rev-vdW-DF2 gives the reaction AlH3(N(CH3)3)* → AlH2(N(CH3)3)* + H* on Mo(110) precovered with 3.6 N(CH3)2 per nm² (1.12 nm² of surface per periodic cell) (remark: the layer rearranges into a higher form than its reference, and a lower one may exist) a length of the breaking Al-H bond in the transition state of 2.00 angstrom, a transition-state imaginary-mode wavenumber with immobile slab atoms, sign dropped of 321 cm^-1, a net Bader charge on the adsorbate in the activated complex of -0.09 e and a ΔE_ZPE‡ for the forward reaction of -0.06 eV.
rev-vdW-DF2 gives the reaction AlH2(Me-amd)* → AlH(Me-amd)* + H* on Al-terminated Ni2Al3(10-11) (Me-amd: N,N'-dimethylacetamidinate) a length of the breaking Al-H bond in the transition state of 2.31 angstrom, a transition-state imaginary-mode wavenumber with immobile slab atoms, sign dropped of 559 cm^-1 and a ΔE_ZPE‡ for the forward reaction of -0.09 eV.
rev-vdW-DF2 gives the reaction AlH(N(CH3)3)* → Al(N(CH3)3)* + H* on Al/Cu-terminated η2-CuAl(001) (axes b < c < a) a length of the breaking Al-H bond in the transition state of 2.64 angstrom, a transition-state imaginary-mode wavenumber with immobile slab atoms, sign dropped of 285 cm^-1, a net Bader charge on the adsorbate in the activated complex of 0.30 e and a ΔE_ZPE‡ for the forward reaction of -0.07 eV.